rev-vdW-DF2 run on hydrogen adatom on Al-terminated Al3Ta(110) bearing 17.2 preadsorbed hydrogen atoms per square nanometre, A = 1.4 nm² (remark: the surface itself rearranges; the search may have missed a lower arrangement of the layer; may include a further rebuilding of the surface) finished: shortest bond from adsorbate H to surface Al = 1.59 Å